Calculated properties

1. bare AlN(10-10), Zr atom (in C9H17N2Zr; bonded to 2 N and 5 C, and to 2 N and Al of the surface) of reacted ZrCp(NMe2)3 (split into C9H17N2Zr (on Al and N) and C2H6N (on Al)), coverage 0.59 per nm²: r2SCAN+rVV10 (remark: other products may be lower) shortest bond length Zr-N 2.35 Å, longest bond length Zr-N 2.36 Å, shortest bond length Zr-C 2.50 Å, longest bond length Zr-C 2.59 Å, shortest bond length Zr-N (to the surface) 2.28 Å, longest bond length Zr-N (to the surface) 2.30 Å
2. distorted form of the adsorbate-free c-TaN(100) surface, surface Ta atom (bonded to 5 N, and to N of the adsorbate; 0.6 Å below the adsorbate-free surface's top heavy atom) beside intact adsorbed pyrrole, adsorbed at a surface density of 0.65 × 10¹⁴ per cm²: RPBE ΔSCF on r2SCAN+rVV10 geometries (remark: its lab check passed, but had no case like this; the thin slab distorts; the surface is metastable, as it has a lower form; the slab is probably too thin, so it may be 0.4 eV off; its calibration, in a metal, may not carry over) core-level Ta 4f7/2 binding energy (from the Fermi level, calibrated to one measured line) 23.73 eV
3. CHCHCHC(ads) on Ni2Al3(10-11) with Al termination: rev-vdW-DF2 net Bader charge on the adsorbate -3.48 e, work function change on adsorption (one adsorbate per 1.21 nm²) 0.01 eV, highest harmonic wavenumber of the adsorbate 3011 cm-1
4. third transition state in the aqueous cleavage of the Ge-O bond of GeF3-OSiH3 (a cluster model of SiGe's oxide) by acid hydrolysis with H3O⁺, 3 further explicit waters, etchant at 1 mol/L, associative path; at this point: H transfer: B3LYP-D4/C-PCM Ge-O distance (bond to the leaving group) 1.899 Å, magnitude of the imaginary frequency 319 cm-1
5. α-cristobalite SiO2(101) with 4.9 × 10¹⁴ NH2 cm⁻², etch step (*O)2Si(OH)2 + H2O(g) + H2O(g) → (*O)Si(OH)3 + *OH + H2O(g) (H2O breaking the Si-O back bond, with a second H2O as the proton's relay; once the site has reacted with 1 H2O), periodic slab with a lateral area of 1.63 nm²: transition-state theory on r2SCAN+rVV10 (remark: this method missed its lab check on barriers; a higher saddle may lie on the way; a lower path may exist; the products lie above the transition state; the surface is metastable, as it has a lower form) log10 of the rate constant of crossing the barrier in s⁻¹ (from the adsorbed state, 25 °C) -5.1, log10 of the rate constant of crossing the barrier in s⁻¹ (from the adsorbed state, 250 °C) 1.5, log10 of the rate constant of crossing the barrier in s⁻¹ (from the adsorbed state, 600 °C) 4.9
6. gallium(III) nitride (GaN), beryllium–lithium defect pair (Be(i)–Li(Ga)), charge +1, spin 1/2, about Cs symmetry, nucleus: Ga with 4 N at 1.89 to 2.03 Å and 1 Li at 2.28 Å, 2.03 Å from the atom with the most spin: HSE06 hybrid DFT quadrupole coupling eQVzz/h of ⁶⁹Ga 37.0 MHz, field-gradient asymmetry η 0.78, net spin on the atom (in its Voronoi cell) 0.000 electrons, net s spin on the atom (in its PAW sphere) -0.005 electrons, net p spin on the atom (in its PAW sphere) -0.004 electrons, net d spin on the atom (in its PAW sphere) 0.009 electrons
7. a 3-atom Nb cluster on bare wurtzite ZnO(10-10), unreacted with the surface: DFT (PBEsol) (remark: the same calculation in r2SCAN+rVV10 missed its lab check; rests on an intact structure that is metastable against reacting with the surface; the flat form isn't level) energy of the heaped or upright form less the flat-lying form -0.49 eV
8. Si(110)–SiO2 interface, O atom (bonded to 1 B at 1.36 Å and 1 Si at 1.63 Å with an angle of 141°; bonded to the added B; 1.7 Å into the amorphous SiO2 from the interface) at a Si dangling bond (backed by two O and one Si) with B in place of the Si (charge 0; 1.0 Å into the amorphous SiO2 from the interface) in a stack: HSE06 ΔSCF (remark: atoms' shifts narrowly missed their lab check; one small model of the interface) core-level O 1s binding-energy shift (relative to the mean line inside the amorphous SiO2 without the defect) -0.35 eV
9. hydrolysis of the Ge–S bond in the GeS2 cluster model GeH2(OH)-SGeH3 by H2O in aqueous solution, associative pathway in pure water, 3 extra explicit H2O: ωB97M-V/SMD//B3LYP-D4 (remark: this method missed its lab check; rough, as its top isn't a saddle) log10 of the Eyring rate per bond in s⁻¹ (25 °C, in pure water) -3.4
10. tetragonal SnO2 (P42/mnm) doped with 5.7×10²⁰ cm⁻³ I (1.04% of the O sites), neutral dopant superlattice, lattice fixed at the undoped r2SCAN value, Cs site, without SOC: LAK on r2SCAN geometries (remark: not checked against measurements; another form is close in energy, and other methods may prefer it) band velocity relative to the undoped band's (corrected for the array's band folding, at the Fermi surface) 0.98, spectral weight kept by the unfolded band (at the Fermi surface) 96 %, share of the band on I (at the Fermi surface) 1.1 %, share of the band on the replaced atom before doping (at the Fermi surface) 0.4 %
11. surface reaction HCHO* → HCO* + H* over Ru(0001) at a Me-amd coverage of 3.1 per nm², 1.59 nm² cell, Me-amd: N,N'-dimethylacetamidinate: harmonic transition-state theory on RPBE//rev-vdW-DF2 (remark: any barrier to entering the layer is left out) log10 of the reaction probability per collision from the gas (300 °C, if the layer doesn't block it) -4.5
12. monoclinic ZrO2 (P21/c), Ca on Zr's site next to Si on Zr's site, charge -2, C1 symmetry: RPBE at r2SCAN's lattice mean distance from Si to 3 O neighbours (for the defect's Si) 1.660 Å
13. bare rutile SnO2(110), etch step *SnF2 + HF(g) → *SnF2-F + H (on 1 O) (HF splitting its H-F bond; once the site has reacted with 2 HF), 1.29 nm² cell: r2SCAN+rVV10 (remark: sensitive to the slab's thickness) change in the cell's outward dipole (after the step, with any gaseous product gone, from the surface before the step) -0.11 e Å
14. amorphous-Al2O3/β-Ga2O3(-201) stack, O atom (bonded to 1 H at 1.03 Å and 3 Ga at 1.92 to 2.17 Å; bonded to the added H; 5.6 Å into the β-Ga2O3 from the interface) at an O vacancy with added 2 H (charge +4; 2.5 Å into the β-Ga2O3 from the interface) in a stack: PBEsol ΔSCF on HSE06 geometries (remark: atoms' shifts narrowly missed their lab check; one small model of the interface; the glass has partly ordered; includes a wider rearrangement of the stack; atoms move off their sites; the passivant doesn't stay bonded at the defect) core-level O 1s binding-energy shift (relative to the mean line inside the β-Ga2O3 without the defect) 2.63 eV, initial-state part of the O 1s shift (relative to the mean line inside the β-Ga2O3 without the defect) 2.20 eV, final-state (screening) part of the O 1s shift (relative to the mean line inside the β-Ga2O3 without the defect) 0.43 eV
15. Si(100)-(2×1):H,OH (one of each per dimer, OH at the same end of every dimer in a row), band of the Si-H stretch of SiH bonded to three Si (2 modes per cell) at the reacting site after the step O-H* + O-MoO2Cl* → (O)2MoO2* + HCl (earlier: MoO2Cl2 binds at O-H and loses Cl as HCl), lateral cell size 1.2 nm²: rev-vdW-DF2 (remark: not checked against measurements; the product may have lower forms) infrared intensity (per cell, field normal to the surface) 21 km/mol
16. MoN (Pnma), Ge migration by the interstitial mechanism, axes b < c < a: PBEsol on r2SCAN geometries (remark: not checked against measurements; the perfect host can distort, which makes this less sure) migration barrier (along [010]) 3.20 eV, migration barrier (within the (100) plane) 3.25 eV, upper bound on the migration barrier (in all three dimensions) 3.96 eV, solution energy at the highest saddle (against bulk Ge) 10.07 eV, energy of the true interstitial above the lowest form, where it takes a host atom's site 2.33 eV, migration barrier as a true interstitial, never resting on a host atom's site 2.96 eV